r2SCAN predicts that Sc$_{4}$RuPt$_{3}$ (I4/mmm) (remark: metallic, and in good metals electrons carry most of the heat) has a K/μ of 2.89, a longitudinal sound velocity v$_{L}$ of 4.62 km s⁻¹, a v$_{t}$ of 2.25 km s⁻¹, a mean sound speed of 2.53 km s⁻¹, a Debye temperature θ$_{D}$ of 291 K and a κ$_{min}$ of 0.76 W m⁻¹ K⁻¹.

r2SCAN gives Y5Ga2Ge (I4/mcm) (remark: metallic, and in good metals electrons carry most of the heat) a K/μ of 1.84, a longitudinal sound velocity v$_{L}$ of 4.54 km s⁻¹, a v$_{t}$ of 2.55 km s⁻¹, a mean sound speed of 2.84 km s⁻¹, a Debye temperature θ$_{D}$ of 287 K and a κ$_{min}$ of 0.62 W m⁻¹ K⁻¹.

r2SCAN+rVV10 gives Rb5AuO2Te (P4/mmm) a K/μ of 2.20, a longitudinal sound velocity v$_{L}$ of 2.98 km s⁻¹, a v$_{t}$ of 1.58 km s⁻¹, a mean sound speed of 1.77 km s⁻¹, a Debye temperature θ$_{D}$ of 164 K and a κ$_{min}$ of 0.33 W m⁻¹ K⁻¹.

r2SCAN predicts that Ba$_{2}$PtZrO$_{6}$ (Fm$\bar{3}$m) has a K/μ of 1.80, a longitudinal sound velocity v$_{L}$ of 6.21 km s⁻¹, a v$_{t}$ of 3.51 km s⁻¹, a mean sound speed of 3.90 km s⁻¹, a Debye temperature θ$_{D}$ of 484 K and a κ$_{min}$ of 1.3 W m⁻¹ K⁻¹.

r2SCAN gives Ti$_{2}$Pd$_{3}$Cu$_{2}$ (C2/m) (remark: metallic, and in good metals electrons carry most of the heat) a K/μ of 2.76, a longitudinal sound velocity v$_{L}$ of 5.34 km s⁻¹, a v$_{t}$ of 2.64 km s⁻¹, a mean sound speed of 2.96 km s⁻¹, a Debye temperature θ$_{D}$ of 365 K and a κ$_{min}$ of 1.0 W m⁻¹ K⁻¹.

r2SCAN gives PrCr$_{4}$Al$_{8}$ (I4/mmm) (remark: metallic, and in good metals electrons carry most of the heat) a K/μ of 1.14, a longitudinal sound velocity v$_{L}$ of 6.90 km s⁻¹, a v$_{t}$ of 4.39 km s⁻¹, a mean sound speed of 4.82 km s⁻¹, a Debye temperature θ$_{D}$ of 562 K and a κ$_{min}$ of 1.3 W m⁻¹ K⁻¹.

r2SCAN gives Sr$_{2}$CaNbO$_{6}$ (P2$_{1}$/c) a K/μ of 2.10, a longitudinal sound velocity v$_{L}$ of 6.34 km s⁻¹, a v$_{t}$ of 3.42 km s⁻¹, a mean sound speed of 3.82 km s⁻¹, a Debye temperature θ$_{D}$ of 468 K and a κ$_{min}$ of 1.2 W m⁻¹ K⁻¹.

r2SCAN+rVV10 gives AgIn$_{4}$GaSe$_{8}$ (P$\bar{4}$2m) a K/μ of 2.18, a longitudinal sound velocity v$_{L}$ of 3.17 km s⁻¹, a v$_{t}$ of 1.69 km s⁻¹, a mean sound speed of 1.89 km s⁻¹, a Debye temperature θ$_{D}$ of 186 K and a κ$_{min}$ of 0.40 W m⁻¹ K⁻¹.

r2SCAN+U predicts that Cs$_{8}$Fe$_{2}$O$_{7}$ (P2$_{1}$/c) has a K/μ of 2.56, a longitudinal sound velocity v$_{L}$ of 3.08 km s⁻¹, a v$_{t}$ of 1.56 km s⁻¹, a mean sound speed of 1.75 km s⁻¹, a Debye temperature θ$_{D}$ of 179 K and a κ$_{min}$ of 0.41 W m⁻¹ K⁻¹.

r2SCAN gives Ti$_{5}$Ru$_{4}$Cu (P4/mmm) (remark: metallic, and in good metals electrons carry most of the heat) a K/μ of 2.14, a longitudinal sound velocity v$_{L}$ of 6.40 km s⁻¹, a v$_{t}$ of 3.44 km s⁻¹, a mean sound speed of 3.84 km s⁻¹, a Debye temperature θ$_{D}$ of 470 K and a κ$_{min}$ of 1.2 W m⁻¹ K⁻¹.

r2SCAN+rVV10 gives In$_{3}$Se$_{4}$ (C2/m) (remark: metallic, and in good metals electrons carry most of the heat) a K/μ of 2.34, a longitudinal sound velocity v$_{L}$ of 3.54 km s⁻¹, a v$_{t}$ of 1.85 km s⁻¹, a mean sound speed of 2.07 km s⁻¹, a Debye temperature θ$_{D}$ of 208 K and a κ$_{min}$ of 0.46 W m⁻¹ K⁻¹.

r2SCAN gives Ca$_{2}$GeAs$_{2}$ (P2$_{1}$/c) a K/μ of 1.62, a longitudinal sound velocity v$_{L}$ of 4.56 km s⁻¹, a v$_{t}$ of 2.65 km s⁻¹, a mean sound speed of 2.94 km s⁻¹, a Debye temperature θ$_{D}$ of 302 K and a κ$_{min}$ of 0.65 W m⁻¹ K⁻¹.

r2SCAN predicts that Suzuki phase Li$_{6}$MgBr$_{8}$ has a K/μ of 1.54, a longitudinal sound velocity v$_{L}$ of 3.62 km s⁻¹, a v$_{t}$ of 2.14 km s⁻¹, a mean sound speed of 2.37 km s⁻¹, a Debye temperature θ$_{D}$ of 251 K and a κ$_{min}$ of 0.56 W m⁻¹ K⁻¹.

r2SCAN predicts that HfZrP2 (P-3m1) (remark: metallic, and in good metals electrons carry most of the heat) has a K/μ of 1.67, a longitudinal sound velocity v$_{L}$ of 5.93 km s⁻¹, a v$_{t}$ of 3.42 km s⁻¹, a mean sound speed of 3.80 km s⁻¹, a Debye temperature θ$_{D}$ of 428 K and a κ$_{min}$ of 1.0 W m⁻¹ K⁻¹.

r2SCAN gives Y3PdO6 (R-3) a K/μ of 2.78, a longitudinal sound velocity v$_{L}$ of 6.30 km s⁻¹, a v$_{t}$ of 3.11 km s⁻¹, a mean sound speed of 3.49 km s⁻¹, a Debye temperature θ$_{D}$ of 429 K and a κ$_{min}$ of 1.2 W m⁻¹ K⁻¹.

r2SCAN gives MgHf$_{2}$Pd$_{2}$ (P4/mbm) (remark: metallic, and in good metals electrons carry most of the heat) a K/μ of 3.01, a longitudinal sound velocity v$_{L}$ of 4.25 km s⁻¹, a v$_{t}$ of 2.04 km s⁻¹, a mean sound speed of 2.29 km s⁻¹, a Debye temperature θ$_{D}$ of 256 K and a κ$_{min}$ of 0.65 W m⁻¹ K⁻¹.